Simulation summary

According to r2SCAN+rVV10, a neutral vacant nitrogen site in monoclinic C₂H₆ClCuN₇ in P2₁/c, No. 14 (Wyckoff 4e, x = 0.12, y = 0.56, z = 0.59, nitrogen-rich growth conditions) has a formation enthalpy of -1.58 eV.

At the r2SCAN with HSE06 band edges level, a chlorine atom occupying an oxygen lattice site in monoclinic CsFO₇P₂Si in P2₁, No. 4 (at (0.3, 0.39, 0.41), Wyckoff 2a) (remark: further charges may be stable) shows a ZPL (h⁺ capture at q = -1) of 3.71 eV, a lattice relaxation energy for hole capture by the -1 charge state of 1.68 eV, a mean phonon energy Eph for capture of a hole by the -1 charge state of 62 meV, a classical barrier ΔEb for non-radiative hole capture in the -1 charge state of 0.61 eV, a free-to-bound emission peak (radiative hole capture, initial q = -1) of 2.03 eV and a free-to-bound emission linewidth at 300 K (hole capture in charge state -1) of 0.83 eV.

According to HSE, a (0001)-oriented surface of rhombohedral BaH₂Ni₃O₁₀V₂ in R3̄m, No. 166 (outermost layer half a plane of BaO₂, subsurface H, from the bulk band edges) has a valence band maximum below the vacuum level of 5.88 eV.

At the HSE level, a vacant cadmium site in wurtzite cadmium monosulfide shows a (4+/2+) transition level above the valence band of 0.07 eV, a (4+/2+) transition level below the conduction band of 2.16 eV, a (2+/0) transition level above the valence band of 0.79 eV, a (2+/0) transition level below the conduction band of 1.44 eV, a (0/2-) transition level above the valence band of 1.07 eV and a (0/2-) transition level below the conduction band of 1.16 eV.

At the r2SCAN with HSE06 band edges level, a vacant gallium site in cubic ordered GaAs₀.₈₇₅P₀.₁₂₅ in F4̄3m, No. 216 (at (0.13, 0.13, 0.13) on a 16e lattice site) shows a no. of unpaired e⁻ (charge -1) of 2, a no. of unpaired e⁻ (charge -2) of 1 and a no. of unpaired e⁻ (charge -3) of 0.00.

According to r²SCAN, the (110) surface of LaAuO3 in Pbcm (ending in 2 O over La, from the bulk band edges) has an electron affinity of 2.60 eV.

At the r²SCAN level, a titanium atom occupying a magnesium lattice site neighboring a fluorine atom occupying an oxygen lattice site in cubic magnesium monoxide in Fm3̄m, No. 225 (remark: at or just beyond a band edge in HSE06) shows a (0/-) acceptor level above the valence band of 6.11 eV.

According to r²SCAN, the (111) surface of LuRh3B in Pm-3m (ending in B over LuRh3 and, on the other side, ending in LuRh3 over B) has a mean surface excess energy per unit area of 2.30 J/m² and an average isotropic surface stress (positive = tensile) of 1.7 N/m.

According to r²SCAN, a (001)-oriented surface of tetragonal BaPtSn₃ in I4mm, No. 107 (outermost layer half a plane of Ba, subsurface Sn) has a WF of 2.69 eV.

According to r2SCAN+rVV10 with HSE06 band edges, a vacant copper site in monoclinic ordered CuGaTe₁.₅S₀.₅ in C2, No. 5 (at the defect's most favorable μ limit) has a formation energy at the VBM for charge state 0 of 0.42 eV and a formation energy at the VBM for charge state -1 of 0.46 eV.

According to DD-RSH-CAM, an oxygen antisite on the nitrogen site in orthorhombic BLa₃N₂O₃ in Pnma, No. 62 (direct coordinates 0.23 0.25 0.53, Wyckoff symbol 4c) has a (+/0) donor level above the valence band of 2.67 eV and a (+/0) donor level below the conduction band of 0.01 eV.

At the HSE level, a (101̄)-oriented surface of monoclinic barium indium oxide in C2/c, No. 15 (outermost layer Ba₂O₂, subsurface In₂O₃, from the bulk band edges) shows a valence band maximum below the vacuum level of 3.97 eV.

According to r2SCAN+U, V6O11 in P-1 has a net magnetic moment μ of 0.47 μB/atom.

At the HSE level, a carbon atom occupying an oxygen lattice site neighboring a carbon atom occupying an aluminum lattice site in sapphire (aluminum(III) oxide) (remark: the host may rearrange around C_Al–C_O(+4); a level of C_Al–C_O may be missing) shows a (4+/3+) transition level above the valence band of 1.47 eV and a (4+/3+) transition level below the conduction band of 6.64 eV.

According to r²SCAN, a single barium impurity atom in rock salt scandium monoselenide in Fm3̄m, No. 225 (remark: it replaces Sc; with a chemical potential of -0.27 eV for the replaced atom) has a solution energy relative to the elemental solute of 0.17 eV.

At the PBE0 level, a vacant silicon site neighboring a hafnium atom occupying a silicon lattice site in quartz (silicon(IV) oxide) in P3₂21, No. 154 (remark: the host may rearrange around Hf_Si–v_Si(-1); Hf_Si–v_Si can rearrange into a lower defect) shows a complex binding energy (> 0 is attractive) for (Hf_Si-Va_Si) (q = -1) formed from Hf_Si (q = 0) + Va_Si (q = -1) of 4.30 eV.